Calculated properties

When the v_{In}× defect (11-fold site) in tetragonal intermetallic YbCoIn₅ (P4/mmm) (28 atoms/cell) is calculated with r2SCAN meta-GGA (remark: doubtful: the average over energy may be far from the value at the Fermi level itself, and can even change the other way), the density of states within about 0.4 eV of the Fermi level is 1.565 states/eV per atom. When a neutral Sr vacancy (site 1 of 3) in Sr5Tl3 (Fmmm) (32-atom cell) is calculated with HSE06 hybrid DFT, the density of states within about 0.4 eV of the Fermi level is 0.844 states/eV per atom. We ran HSE06 hybrid DFT on monoclinic TaNbAs₂Se₂ (C2/c) and found that its density of states within about 0.4 eV of the Fermi level is 0.353 states/eV per atom. When cubic intermetallic YbPt₃ (Pm-3m) is calculated with r²SCAN+SOC, the density of states within about 0.4 eV of the Fermi level is 0.752 states/eV per atom. We ran HSE06 hybrid DFT on N substituting for S in Ta14AuS2 (R-3) (1 in 4) and found that its density of states within about 0.4 eV of the Fermi level is 0.506 states/eV per atom. We ran optB88-vdW on tetragonal intermetallic Pd₃Al (P4/mbm) and found that its density of states within about 0.4 eV of the Fermi level is 0.590 states/eV per atom. When the v_{W}× defect (6-fold site) in monoclinic tantalum tungsten molybdenum arsenide (TaW₂MoAs₆) (Cm) (30 atoms/cell) is calculated with rev-vdW-DF2, the density of states within about 0.4 eV of the Fermi level is 0.423 states/eV per atom. We ran DFT (PBEsol) on rhombohedral zirconium vanadium bismuth carbide (Zr₆V₅BiC₂) (R3m) (two widely spaced dopants) and found that its density of states within about 0.4 eV of the Fermi level is 1.144 states/eV per atom and its interaction energy of the pair (negative for attraction) is 0.426 eV. We ran HSE06 hybrid DFT on the As_{Si} defect in tetragonal yttrium rhodium silicide (YRh₄Si₂) (P4₂/mnm) (substitution level 1/8) and found that its density of states within about 0.4 eV of the Fermi level is 0.405 states/eV per atom. When PdAu2Zn5 (C2/m) is calculated with HISS, the density of states within about 0.4 eV of the Fermi level is 0.188 states/eV per atom. We ran SCAN+rVV10 on a neutral Au vacancy (14-fold site) in MgYAu4Al2 (R-3m) (32-atom cell) and found that its density of states within about 0.4 eV of the Fermi level is 0.365 states/eV per atom. When a neutral Ga interstitial in YRh2GaSi (P4/nmm) (30-atom cell) is calculated with DFT (PBEsol), the density of states within about 0.4 eV of the Fermi level is 0.406 states/eV per atom. We ran N12 on monoclinic Ta₂Pt₃S₂Se₈ (C2/m) and found that its density of states within about 0.4 eV of the Fermi level is 0.316 states/eV per atom. When trigonal intermetallic MgLaNi₂Ga₂ (P-3m1) is calculated with r2SCAN meta-GGA, the density of states within about 0.4 eV of the Fermi level is 0.585 states/eV per atom. When the v_{N}× defect (next to 4 In) in monoclinic In₄Al₂N₅As (Cm) (36 atoms/cell) is calculated with MS1, the density of states within about 0.4 eV of the Fermi level is 0.152 states/eV per atom. When TiNbWN3 (P3m1) is calculated with DFT-LDA, the density of states within about 0.4 eV of the Fermi level is 0.304 states/eV per atom. When orthorhombic intermetallic HfTaNb₆ (Amm2) is calculated with HSE06 hybrid DFT, the density of states within about 0.4 eV of the Fermi level is 1.038 states/eV per atom, the shear modulus (Hill average) is 38.74 GPa, the Young's modulus (Hill average) is 107.9 GPa and the Poisson's ratio (Hill average) is 0.393. We ran HSE06 hybrid DFT on Au substituting for Rh in Rh4GaAl3 (P4/mmm) (1 in 16) and found that its density of states within about 0.4 eV of the Fermi level is 0.304 states/eV per atom. We ran DFT-LDA on a neutral Co vacancy in CaCoMnGe2 (I-4m2) (25-atom cell) and found that its density of states within about 0.4 eV of the Fermi level is 0.644 states/eV per atom, its spin polarisation near the Fermi level is -0.78 %, its net spin moment of the cell is 13.63 μB and its largest spin moment on one atom is 3.232 μB. We ran DFT (PBEsol) on tetragonal Cd₄Sn₄SeS₅Te₂ (I4mm) and found that its density of states within about 0.4 eV of the Fermi level is 0.184 states/eV per atom. We ran r2SCAN meta-GGA on vanadium replacing tantalum in a sheet of tantalum carbosulfide (Ta₂CS₂) (substitution level 1/14) and found that its density of states within about 0.4 eV of the Fermi level is 0.261 states/eV per atom. When the In_{Sn} defect in hexagonal tin cobalt germanide (SnCo₃Ge₂) (P6/mmm) (substitution level 1/6) is calculated with r2SCAN meta-GGA, the density of states within about 0.4 eV of the Fermi level is 0.487 states/eV per atom. We ran DFT-LDA on the Ga_{Sn}× defect (site 2 of 2) in tetragonal intermetallic Pd₉GaSn₂ (I4mm) (24 atoms/cell) and found that its density of states within about 0.4 eV of the Fermi level is 0.380 states/eV per atom. When As substituting for S (site 2 of 2) in TaW3S2Se6 (P3m1) (1 in 6) is calculated with DFT-LDA, the density of states within about 0.4 eV of the Fermi level is 0.309 states/eV per atom.